| Formula | Symmetry | System | Method | Remark | Volume [Å³ per atom] |
|---|---|---|---|---|---|
| inverse Heusler Mn2RuSn | - | biaxial ε_∥ = -1%, (111) plane | r2SCAN | - | 15.5 |
| rhombohedral ordered PbSe0.5Te0.5 | No. 166 | biaxial ε_∥ = -1.5%, (0001) plane | CHGNet 0.3.0 (machine-learned potential) | - | 32.5 |
| ZrTa2C2 | Immm | - | PBEsol | - | 13.7 |
| trigonal ScSnIO6 | No. 149 | - | r2SCAN | - | 14.2 |
| rhombohedral Ca2Mg3Au | No. 166 | - | r2SCAN | - | 25.0 |
| Nb3Ta2Mo | Amm2 | - | PBEsol | - | 17.1 |
| HgGa2Se2 | C2/m | - | r2SCAN | - | 27.7 |
| rhombohedral GeAs2Te4 | No. 166 | biaxial ε_∥ = +1.2%, (0001) plane | r2SCAN+rVV10 | - | 28.0 |
| NaIH6 | R-3m | - | PBEsol | doubtful | 18.6 |
| cubic Co8N | No. 225 | - | LDA | - | 9.6 |
| hexagonal Nb4InGeN2 | No. 187 | - | PET-OMat-S (machine-learned potential) | - | 15.2 |
| rhombohedral La2GeTiO6 | No. 148 | - | HSE06 | - | 13.4 |
| tetragonal Y2RuSi | No. 123 | - | PBEsol | - | 20.0 |
| CdHgSTe | Pm | - | PET-OMat-S (machine-learned potential) | - | 31.4 |
| tetragonal LaZrAs | No. 129 | - | MS-PBEl | - | 24.8 |
| orthorhombic Pb4SnS3Te2 | No. 44 | - | revPBE0 | - | 30.8 |